Within DD-r²SCAN, an As dopant on a Ga site (As_Ga) in alpha-GaN (net spin 1 μB at charge +1 and 0 μB at charge 0) (remark: one charge is never the lowest (negative U)) is found to have a mass-weighted displacement ΔQ between charge states +1 and 0 of 3.29 amu^½ Å and a largest atom displacement on changing charge state, +1/0 of 0.57 Å.

A substitutional Nb impurity (Nb_Si) in diamond cubic Si (net spin 0 μB at charge +1 and 1 μB at charge 0) was studied in HISS, where its mass-weighted displacement ΔQ between charge states +1 and 0 equals 9.02 amu^½ Å and its largest atom displacement on changing charge state, +1/0 equals 0.82 Å.

A S dopant on an O site (S_O) in InGaZnO4 (space group P2/m) (with its cations ordered, on the O site with 1 Ga + 3 In neighbours at a mean 2.15 Å, net spin 0 μB at charge +6 and 1 μB at charge +5, in a metastable form at charge +6) was studied in DD-r²SCAN (remark: it has rearranged away from the named sites; the same atoms are lower as another defect; one charge is never the lowest (negative U); an unsure charge correction), where its mass-weighted displacement ΔQ between charge states +6 and +5 equals 6.06 amu^½ Å and its largest atom displacement on changing charge state, +6/+5 equals 0.50 Å.

Within HISS, interstitial F next to interstitial H in monoclinic HfO2 (space group P21/c) (net spin 1 μB at charge +1 and 0 μB at charge 0) is found to have a mass-weighted displacement ΔQ between charge states +1 and 0 of 3.78 amu^½ Å and a largest atom displacement on changing charge state, +1/0 of 0.31 Å.